DFT results

simple cubic Ge [Pm-3m]; r2SCAN; incompressibility: 80 GPa [experimental value: Ge (4-coordinated, Fd-3m): bulk modulus = 75 GPa]
orthorhombic ReRu$_2$Si$_2$Y [Cmmm, no. 65], uniaxial strain ∥ [100]: -2%; PBE (remark: doubtful); electronic density of states near the Fermi level (within about 0.2 eV): 0.856 states/eV per atom
hexagonal Cu$_6$Ir$_3$Pt [P$\bar{6}$m2, no. 187], external pressure of 6 GPa; r²SCAN+SOC; calculated band gap: 0.00 eV
monoclinic ordered W$_{0.5}$Mo$_{0.5}$O$_3$ [P2$_1$/m, no. 11], biaxially strained by -0.75% in the (001) plane; rev-vdW-DF2; calculated minimum direct energy gap: 1.810 eV
rhombohedral GeMg$_2$O$_6$Si [R3, no. 146], (0001) biaxial strain, ε$_∥$ = -3.6%, ε$_⊥$ = 0; r²SCAN+D3(BJ); reciprocal of the direction-averaged inverse hole effective mass: 1.628 m_e
WCoGe2Si2 [P4/mmm]; LDA (remark: doubtful: it includes the strain energy of another functional's geometry); formation enthalpy: -0.10 eV/atom
thortveitite-type In2Ge2O7 [C2/m]; GW (G₀W₀@PBE); calculated minimum direct energy gap: 3.233 eV [experimental value: band gap = 4.43 eV]
I$_2$Te$_2$Y, two-dimensional crystal; PBEsol; lowest optical-branch frequency at the BZ center (negative for an imaginary mode): 17.16 cm^-1
tetragonal ClI$_2$PbTl [P4/mmm, no. 123]; RPBE; calculated minimum direct energy gap: 1.713 eV
rhombohedral ordered Mg$_{0.2}$Zn$_{0.8}$S [R3m, no. 160]; PBE; atomic volume: 20.7 Å3/atom
KO4I [I41/a]; PBEsol; volumetric mass density: 3.720 g/cm^3; average nearest-neighbor distance: 1.952 Å; a: 5.753 Å; length of lattice vector c: 12.41 Å; mean bond length between the K site and its 8 nearest neighbours: 2.796 Å [experimental value: density = 3.62 g/cm³, a = 5.731, c = 12.605 Å (scheelite, 303 K, X-ray powder diffraction)]
Hg$_6$O$_7$Si$_2$, two-dimensional crystal, uniaxial strain ε$_{xx}$ = -1.2%, x ∥ shortest lattice vector; PBE; a: 5.675 Å; unit-cell edge length b: 9.822 Å; average nearest-neighbor distance: 1.831 Å; height difference Δz between the highest and lowest atoms: 4.411 Å; minimum first-shell distance around Hg: 2.102 Å; d$_{max}$ from Hg to its first coordination shell: 2.113 Å